Simulation summary

compound	symmetry	functional	magnetic moment [μB per atom]
orthorhombic Cs2(OH)2·H2O	Pmm2, orthorhombic	r²SCAN+rVV10	0.00